The (11-20) surface of FeCo7 (P-6m2) (4.9 Å film) was studied in HISS, where its theoretical energy gap equals 0.0 eV. Within r²SCAN, the (100) surface of Fe2RhAu (I4/mmm) (7.6 Å film) is found to have a theoretical energy gap of 0.0 eV. Within GGA-PBEsol, a (110) slab of CdPb<sub>2</sub>SeTe<sub>2</sub> (C2/m) (8.3 Å film) is found to have a theoretical energy gap of 1.1 eV. A sheet of AgBrCl (Cm) (4 layers) was studied in r²SCAN+D3(BJ), where its theoretical energy gap equals 0.0 eV. A sheet of ClCrS (P3m1) (1 layer) was studied in HISS, where its theoretical energy gap equals 3.8 eV. Within HSE, Ti2V6C4AsP3 (Cm) is found to have a theoretical energy gap of 0.0 eV. Within HSE, a (10-11) slab of CoNi (P-3m1) (6.2 Å film) is found to have a theoretical energy gap of 0.0 eV. Within HSE, a (110) film of Al<sub>2</sub>NiPt (about 8 Å thick) is found to have a theoretical energy gap of 0.0 eV. Within HSE, a (100) film of Ag<sub>8</sub>Cu (about 9 Å thick ({731} on the underlying cubic axes)) is found to have a theoretical energy gap of 0.0 eV. Within GGA-PBEsol, a (110) slab of In<sub>2</sub>MgSc<sub>3</sub> (P4/mmm) (10.0 Å film) is found to have a theoretical energy gap of 0.0 eV. Within HSE, a (11-20) slab of AlCNSi (P3m1) (9.3 Å film) is found to have a theoretical energy gap of 3.1 eV. When CaCuO2 (P4/mmm) is measured, the band gap is 1.5 eV. CaCuO<sub>2</sub> (Cmcm) was studied in HSE12s, where its theoretical energy gap equals 0.0 eV. Within HSE, the (100) surface of Cs2MoOBr5 (I4mm) (3.7 Å film) is found to have a theoretical energy gap of 2.7 eV. As measured, LaLuO3 (perovskite, Pnma) has an optical gap of 5.6 eV. Within r²SCAN, LaLuO<sub>3</sub> (P3m1) is found to have a theoretical energy gap of 4.5 eV. Within HISS, the (100) surface of Mg2Zn3Se5 (I-4m2) (8.1 Å film) is found to have a theoretical energy gap of 3.6 eV. The (110) surface of Ge2SbTe4 (C2/m) (7.8 Å film) was studied in HSEsol, where its theoretical energy gap equals 0.0 eV.